DFT results

Cd1 Pb2 S2 Se1 (#44) / GGA-PBEsol / energy of formation: -0.5 eV/atom
Na2LiAg3C6 (R32) / DFT-LDA / energy of formation: 0.7 eV/atom
Co2 Ge3 Hf3 Mo1 (#38) / rSCAN (remark: doubtful: it includes the strain energy of another functional's geometry) / energy of formation: -0.6 eV/atom
As1 Hg1 Sb1 Si1 (#24) / PET-MAD-S 1.6 (machine-learned potential) / energy of formation: 0.1 eV/atom
VWGe (P4/nmm) / r²SCAN / energy of formation: 0.0 eV/atom
In4 Li1 Y5 (#123) / BLYP (remark: doubtful: it includes the strain energy of another functional's geometry) / energy of formation: -0.3 eV/atom
Zr2Pt6B (Fm-3m) / WC (remark: doubtful: it includes the strain energy of another functional's geometry) / energy of formation: -0.8 eV/atom
C$_{2}$H$_{7}$NS (#9) / rVV10 / energy of formation: -0.2 eV/atom
Al1 C2 Ti1 W2 (#194) / SevenNet-l3i5 (machine-learned potential) / energy of formation: -0.4 eV/atom
Ti3MoCo2Si2Ge (Ima2) / MACE-MPA-0 (machine-learned potential) / energy of formation: -0.7 eV/atom
Ru2NiPdSi2 (P4/mmm) / SevenNet-l3i5 (machine-learned potential) / energy of formation: -0.4 eV/atom
zinc-blende MoN / WC (remark: doubtful: it includes the strain energy of another functional's geometry) / energy of formation: -0.2 eV/atom; vs expt.: MoN (phase not stated): formation enthalpy = -70 kJ/mol
La2ZrO2 (I4/mmm) / HSE / energy of formation: -1.8 eV/atom
Co3 Ni1 Si4 Ti2 (#21) / r²SCAN / energy of formation: -0.6 eV/atom
BaHSeBr (P63mc) / RPA@r2SCAN / energy of formation: -1.5 eV/atom
O6 Sn2 Ta1 Ti1 (#225) / r²SCAN / energy of formation: -2.3 eV/atom
Al2 Ge3 Zr5 (#166) / DFT-LDA / energy of formation: -0.5 eV/atom
Co6 Mo1 Ti5 (#65) / GGA-PBEsol / energy of formation: -0.3 eV/atom
Mn2CoSi (F-43m) / r²SCAN / energy of formation: -0.2 eV/atom
W3VS7Te (P3m1), spins ferromagnetic / r2SCAN+D3(BJ) (remark: doubtful: it includes the strain energy of another functional's geometry) / energy of formation: -0.9 eV/atom
AsPTe3 (C2/m) / r2SCAN+D3(BJ) / energy of formation: 0.1 eV/atom
Ag1 Cu5 (#10) / optB86b-vdW (remark: doubtful: it includes the strain energy of another functional's geometry) / energy of formation: 0.1 eV/atom
NiCu2In3 (P3m1) / SevenNet-l3i5 (machine-learned potential) / energy of formation: 0.2 eV/atom
Al5 As4 Ga3 N4 (#160) / PET-MAD-S 1.6 (machine-learned potential) / energy of formation: -0.5 eV/atom